r2SCAN ΔSCF on r2SCAN+rVV10 geometries gives a surface Hf atom (bonded to 6 O, and to N of the adsorbate; 1.8 Å below the adsorbate-free surface's top heavy atom) beside the adsorbed product of the step O-H* + Ta(NMe2)5 → O-Ta(NMe2)4* + HNMe2 on hydroxylated monoclinic HfO2(-111), with 2.3 terminal OH, 2.3 bridging OH and 2.3 H2O per nm² (coverage 0.76 per nm²) (remark: its lab check passed, but had no case like this; the product may have lower forms; less sure for a transition metal in a compound) a core-level Hf 4f7/2 binding-energy shift (relative to the substrate's own line) of 0.17 eV, an initial-state part of the Hf 4f7/2 shift (relative to the substrate's own line) of 0.20 eV and a final-state (screening) part of the Hf 4f7/2 shift (relative to the substrate's own line) of -0.03 eV. r2SCAN gives an O atom (bonded to 1 In and 2 Ga; 2.66 Å from the defect) at an O vacancy (charge 0; the missing O was bonded to 2 In and 2 Ga; nearest metals Ga at 1.3 Å, In at 1.9 Å, In at 2.2 Å, Ga at 2.6 Å and Ga at 3.6 Å) in amorphous indium gallium oxide with an atomic In:Ga ratio of 1:1 (remark: such values missed their lab check; a learned potential made the glass) a quadrupole coupling C_Q of ¹⁷O of 5.49 MHz and a field-gradient asymmetry η of 0.45.